{"compound": "NbPtS₂TeSe", "space_group": "No. 1", "method": "LDA", "remark": "doubtful: it includes the strain energy of another functional's geometry", "energy relative to the P1 order with 80% unlike pairs [meV/atom]": 19.00}